HSE06 run on (110) rubidium closo-dodecaborate surface [Fm-3], H (out of B2H3) termination above 2 H, B, B2H2 (out of B2H3) and B2H, from the bulk band edges finished: E_vac − E_CBM = 1.42 eV
r2SCAN with HSE06 band edges run on 21R-carborundum, Al-on-Si substitution (Al_Si), crystallographic site 3a located at 0, 0, 0.24 (remark: further charges may be stable) finished: no. of unpaired e⁻ (charge 0) = 1, no. of unpaired e⁻ (charge -1) = 0.00